Simulation summary

compound & space group & system & functional & result \\
\hline
(001)-oriented tetragonal intermetallic Mn$_2$Pd$_6$Cu surface & #136 & - & the study of adsorption in BEEF-vdW (on RPBE's structures) & BEEF-vdW ensemble standard deviation of the OH adsorption energy 0.22 eV; BEEF-vdW ensemble standard deviation of the OOH adsorption energy 0.41 eV; σ$_{BEEF}$-vdW(ΔE$_{ads}$(OH) − ΔE$_{ads}$(OOH)) 0.21 eV \\
(210)-oriented tetragonal intermetallic HoAu$_2$Zn$_9$ surface & #141 & - & the study of adsorption in BEEF-vdW (on RPBE's structures) & BEEF-vdW ensemble standard deviation of the OH adsorption energy 0.23 eV; standard deviation of the chlorine adsorption energy over the BEEF-vdW ensemble 0.19 eV; BEEF-vdW ensemble spread of the difference between the Cl* and OH* binding energies 0.07 eV \\
(111)-oriented cubic double perovskite Ba$_2$ZnWO$_6$ surface & - & slab: large & the study of adsorption in BEEF-vdW (on RPBE's structures) & BEEF-vdW ensemble standard deviation of the OH adsorption energy 0.30 eV \\
(110)-oriented Heusler LuCu$_2$In surface & #225 & - & the study of adsorption in BEEF-vdW (on RPBE's structures) & BEEF-vdW ensemble standard deviation of the OH adsorption energy 0.28 eV; standard deviation of the chlorine adsorption energy over the BEEF-vdW ensemble 0.16 eV; BEEF-vdW ensemble spread of the difference between the Cl* and OH* binding energies 0.17 eV \\
Ti2InN & P63/mmc & (10-10) surface, slab: large & the study of adsorption in BEEF-vdW (on RPBE's structures) & BEEF-vdW ensemble standard deviation of the OH adsorption energy 0.30 eV \\